Calculated properties

We ran transition-state theory on HSE06-D3(BJ)//r²SCAN+rVV10 on the reaction O-H* + Mo(NtBu)2(NMe2)2 → O-Mo(NtBu)2(NMe2)* + HNMe2 (Mo(NtBu)2(NMe2)2 = bis(tert-butylimido)bis(dimethylamido)molybdenum) at a full inhibitor layer of acetic acid (bound by AcOH + OH* → C2H3O2* + H2O; 3.4 per nm²), less one molecule per cell, on a-SiO<sub>2</sub> with a surface OH coverage of 4.1 per nm² (1.45 nm² slab cell, gas phase at 10 Pa) (remark: not checked against measurements; an unconfirmed saddle; one patch of a glass that a learned potential made; the separated products may be too high; the slab has a lower form; with estimated vibrations) and found that its log10 of the net rate per site in s⁻¹ at 150 °C, ignoring competing reactions is 4.1, its log10 of the net rate per site in s⁻¹ at 250 °C, ignoring competing reactions is 4.0 and its log10 of the net rate per site in s⁻¹ at 350 °C, ignoring competing reactions is 3.3.
When the reaction Ru(EtCp)(dmpd) → Ru(dmpd)* + EtCp* (Ru(EtCp)(dmpd) = (2,4-dimethylpentadienyl)(ethylcyclopentadienyl)ruthenium) on Cu (111), bare (0.88 nm² slab cell, gas phase at 10 Pa) is calculated with transition-state theory on rev-vdW-DF2//r²SCAN+rVV10 (remark: this method missed its lab check on sticking probabilities; crowded by its periodic images; the product can fall back, so it assumes a further step that takes 1 s; the saddle covers only part of the step; with estimated vibrations), the log10 of the net rate per site in s⁻¹ at 150 °C, ignoring competing reactions is -10.2, the log10 of the net rate per site in s⁻¹ at 250 °C, ignoring competing reactions is -11.0, the log10 of the net rate per site in s⁻¹ at 350 °C, ignoring competing reactions is -11.6 and the log10 of the net rate per site in s⁻¹ at 450 °C, ignoring competing reactions is -11.9.
When the reaction [C2H3O2]* + Mo(PhEt)2 → [C2H3O2]Mo(PhEt)* + PhEt (Mo(PhEt)2 = bis(ethylbenzene)molybdenum) at a full inhibitor layer of acetic acid (bound by AcOH + OH* → C2H3O2* + H2O; 5.4 per nm²) on amorphous Al2O3 with 7.2 OH per nm² (1.11 nm² cell, gas at 10 Pa) is calculated with transition-state theory on HSE06-D3(BJ)//r²SCAN+rVV10 (remark: not checked against measurements; an unconfirmed saddle; one patch of a glass that a learned potential made; the reference layer relaxed to a lower form; the slab has a lower form; with estimated vibrations), the log10 of the net rate per site in s⁻¹ at 150 °C, ignoring competing reactions is -12.6, the log10 of the net rate per site in s⁻¹ at 250 °C, ignoring competing reactions is -10.1 and the log10 of the net rate per site in s⁻¹ at 350 °C, ignoring competing reactions is -8.6.
We ran transition-state theory on rev-vdW-DF2//r²SCAN+rVV10 on the reaction [CHO2]* + Ru(tmm)(CO)3 → [CHO2]Ru(tmm)(CO)2* + CO (Ru(tmm)(CO)3 = tricarbonyl(trimethylenemethane)ruthenium) at a full inhibitor layer of HCOOH (bound by HCOOH → CHO2* + ½ H2; 5.6 per nm²), less one molecule per cell, on clean TiN(100) (1.78 nm² slab cell, gas phase at 10 Pa) (remark: not checked against measurements; with estimated vibrations) and found that its log10 of the net rate per site in s⁻¹ at 150 °C, ignoring competing reactions is -15.8, its log10 of the net rate per site in s⁻¹ at 250 °C, ignoring competing reactions is -13.2 and its log10 of the net rate per site in s⁻¹ at 350 °C, ignoring competing reactions is -11.4.
We ran transition-state theory on ωB97M-V//r²SCAN+rVV10 on the reaction O-[C6H11]* + Hf(NMe2)4 → O-Hf(NMe2)3* + [C6H11]NMe2 (Hf(NMe2)4 = tetrakis(dimethylamido)hafnium) at a full inhibitor layer of 3-hexyne (bound by hexyne + H* → C6H11*; 2.5 per nm²), less one molecule per cell, on a-HfO<sub>2</sub> with a surface OH coverage of 6.7 per nm² (1.19 nm² slab cell, gas phase at 10 Pa) (remark: not checked against measurements; an unconfirmed saddle; one patch of a glass that a learned potential made; the separated products may be too high; with estimated vibrations) and found that its log10 of the net rate per site in s⁻¹ at 150 °C, ignoring competing reactions is -6.9, its log10 of the net rate per site in s⁻¹ at 250 °C, ignoring competing reactions is -6.9 and its log10 of the net rate per site in s⁻¹ at 350 °C, ignoring competing reactions is -7.0.
We ran transition-state theory on optB88-vdW//r²SCAN+rVV10 on the reaction O-H* + Hf(MeCp)2Me2 → O-Hf(MeCp)2Me* + CH4 (Hf(MeCp)2Me2 = dimethylbis(methylcyclopentadienyl)hafnium) on OH- and NH-terminated β-Si<sub>3</sub>N<sub>4</sub>(0001) (6.0 OH/nm², 6.0 NH/nm²) (1.50 nm² slab cell, gas phase at 10 Pa) (remark: r2SCAN+rVV10 missed its lab check on sticking probabilities; the slab has a lower form) and found that its log10 of the net rate per site in s⁻¹ at 150 °C, ignoring competing reactions is 3.4, its log10 of the net rate per site in s⁻¹ at 250 °C, ignoring competing reactions is 2.5, its log10 of the net rate per site in s⁻¹ at 350 °C, ignoring competing reactions is 1.9 and its log10 of the net rate per site in s⁻¹ at 450 °C, ignoring competing reactions is 1.4.
We ran transition-state theory on optB88-vdW//r²SCAN+rVV10 on the reaction HfCp(NMe2)3 → Hf(C5H5)(NMe2)2* + NMe2* (HfCp(NMe2)3 = (cyclopentadienyl)tris(dimethylamido)hafnium) at a full inhibitor layer of iodoethane (bound by EtI → C2H4* + I* + ½ H2; 2.5 per nm²) on Ru (0001), bare (1.57 nm² slab cell, gas phase at 10 Pa) (remark: not checked against measurements; from a constrained structure, not a true saddle; the final products' energy is unknown; the inhibitors move aside, over an unknown barrier; with estimated vibrations) and found that its log10 of the net rate per site in s⁻¹ at 150 °C, ignoring competing reactions is -25.1, its log10 of the net rate per site in s⁻¹ at 250 °C, ignoring competing reactions is -21.6 and its log10 of the net rate per site in s⁻¹ at 350 °C, ignoring competing reactions is -19.3.
When the reaction Hf(OtBu)4 → Hf(OtBu)3* + OtBu* (Hf(OtBu)4 = tetrakis(tert-butoxo)hafnium) at a full inhibitor layer of acetic acid (bound by AcOH → C2H3O2* + ½ H2; 7.4 per nm²) on W (110), bare (1.48 nm² slab cell, gas phase at 10 Pa) is calculated with transition-state theory on rev-vdW-DF2//r²SCAN+rVV10 (remark: not checked against measurements; a surface atom is drawn up, over an unknown barrier; from a constrained structure, not a true saddle; the final products' energy is unknown; the inhibitors move aside, over an unknown barrier; with estimated vibrations), the log10 of the net rate per site in s⁻¹ at 150 °C, ignoring competing reactions is -100.6, the log10 of the net rate per site in s⁻¹ at 250 °C, ignoring competing reactions is -82.8 and the log10 of the net rate per site in s⁻¹ at 350 °C, ignoring competing reactions is -70.6.
When the reaction Ru(EtCp)2 → C14H17Ru* + H* (by C-H scission; Ru(EtCp)2 = bis(ethylcyclopentadienyl)ruthenium) at a full inhibitor layer of trimethoxy(propyl)silane (bound by Si(nPr)(OMe)3 → SiC5H13O2* + CH2O* + ½ H2; 2.0 per nm²) on Mo (110), bare (1.54 nm² slab cell, gas phase at 10 Pa) is calculated with transition-state theory on rev-vdW-DF2//r²SCAN+rVV10 (remark: not checked against measurements; an unconfirmed saddle; assumes that the H is carried off; with estimated vibrations), the log10 of the net rate per site in s⁻¹ at 150 °C, ignoring competing reactions is -3.9, the log10 of the net rate per site in s⁻¹ at 250 °C, ignoring competing reactions is -3.4 and the log10 of the net rate per site in s⁻¹ at 350 °C, ignoring competing reactions is -3.1.